HfO2 [Pca21], F on O's site next to N on O's site, charge +1, spin 1/2, on the O site with 3 Hf at a mean 2.10 Å and the O site with 3 Hf at a mean 2.10 Å, about C1 symmetry by DD-PBE0 on HSE06 geometries (remark: the electron may be partly the host's own) → total spin population on the F atoms 0.00 electrons, total spin population on the Hf atoms -0.01 electrons, total spin population on the N atoms 0.84 electrons, total spin population on the O atoms 0.18 electrons
amorphous multicomponent oxide with In, Ga and Zn cations in a mole ratio of 1:4:1, O atom (bonded to 1 In and 2 Ga; 1.85 Å from the defect) at an O vacancy (charge +2; the missing O was bonded to 3 Ga; nearest metals Ga at 2.3 Å, Ga at 2.3 Å, Ga at 2.9 Å, Zn at 3.0 Å and Ga at 3.0 Å) by LAK on r2SCAN geometries (remark: such values missed their lab check; a learned potential made the glass; includes a lasting rearrangement of the glass; the sign means little, as η is near 1) → ¹⁷O NMR quadrupolar coupling parameter C_Q -4.33 MHz
amorphous indium gallium oxide with an atomic In:Ga ratio of 2:1, O atom (bonded to 3 In and 1 Ga; 3.85 Å from the defect) at an O vacancy holding two H (charge +2; as one H on metal and a hydroxyl; the missing O was bonded to 1 In and 2 Ga; nearest metals Ga at 1.8 Å, Ga at 2.0 Å, In at 2.6 Å, In at 3.3 Å and In at 3.3 Å) by LAK on r2SCAN geometries (remark: such values missed their lab check; a learned potential made the glass; includes a lasting rearrangement of the glass; the sign means little, as η is near 1) → ¹⁷O NMR quadrupolar coupling parameter C_Q 2.50 MHz
SiC [P63mc], Ge on Si's site at the C core of the basal 30° Shockley partial, 4H polytype, Burgers vector 1/3⟨1-100⟩, line along ⟨11-20⟩, glide plane (0001), core structure: glide set, with its core atoms paired along the line, one defect per 12.3 Å of line by DFT-r2SCAN (remark: this method missed its lab check in Si) → binding energy to the dislocation (positive = attractive) at a Fermi level 0.44 eV above the VBM 0.26 eV, binding energy to the dislocation (positive = attractive) at a Fermi level 1.85 eV above the VBM 0.37 eV